First-principles data

Ba2Ca2MgSi2N6 (C2/c)
functional: r2SCAN meta-GGA
density: 4.33 g/cm³
cohesive energy: 4.91 eV/atom

CaNiSi2O6 (C2/c)
functional: r2SCAN meta-GGA
density: 3.82 g/cm³
energy above competing phases: -10 meV/atom
cohesive energy: 6.10 eV/atom

AgInI2 (I4/mcm)
functional: r2SCAN meta-GGA
density: 5.83 g/cm³
energy above competing phases: 56 meV/atom
cohesive energy: 2.36 eV/atom

Be2Si4C5 (P42/nmc)
functional: r2SCAN meta-GGA
density: 3.07 g/cm³
cohesive energy: 6.05 eV/atom

BaAc9ON8H (P4/mmm)
functional: r2SCAN+rVV10
density: 9.21 g/cm³
energy above competing phases: 49 meV/atom
cohesive energy: 5.42 eV/atom
states at Fermi level: 0.15 per eV per atom

CeBiHf10O24 (P1)
functional: r2SCAN meta-GGA
density: 9.66 g/cm³
energy above competing phases: 48 meV/atom
cohesive energy: 7.36 eV/atom

Sc2Ge3Cl12 (P31m)
functional: r2SCAN+rVV10
density: 2.70 g/cm³
energy above competing phases: 48 meV/atom
cohesive energy: 3.78 eV/atom

Pt2Te (P-3m1)
functional: r2SCAN+D4
density: 13.69 g/cm³
energy above competing phases: 149 meV/atom
states at Fermi level: 0.33 per eV per atom